Simulation summary

| crystal | symmetry | system | measured | theory | result |
|---|---|---|---|---|---|
| skutterudite-type nickel triphosphide | - | - | formation enthalpy -48 kcal/mol (298 K) | r2SCAN | E_form -0.33 eV per atom |
| tantalum oxyphosphate | Pnma | (100) slab | - | r2SCAN | E_surf 1.04 J/m2 |
| Ta5Zn | Cmmm | (111) surface | - | r2SCAN | E_surf 2.56 J/m2 |
| BaTi6O12 | R-3 | - | - | r2SCAN | E_form -3.31 eV per atom |
| cadmium orthovanadate | P4_332 | - | - | r²SCAN+U | theoretical band gap E_g 3.22 eV |
| ordered Mg0.5Cd0.5S | R-3m | - | - | r²SCAN+rVV10 | G 46 GPa; tensile modulus 117 GPa |
| InSnI3 | Pnma | - | - | r2SCAN | E_form -0.53 eV per atom |
| AgZn2InS4 | I-42m | - | - | r2SCAN | average volume per atom 21.9 Å3/atom |
| CsSi3P3 | C2/m | - | - | r²SCAN+rVV10 | average volume per atom 24.2 Å3/atom |
| Na3Pr2YO6 | Fddd | - | - | r²SCAN+rVV10 | average volume per atom 14.8 Å3/atom |
| HfWSi | Pnma | (101) surface | - | r2SCAN | E_surf 2.56 J/m2 |
| Li6Ca3MgP2N8 | Pm | - | - | r2SCAN | magnetic moment 0.00 Bohr magnetons per atom |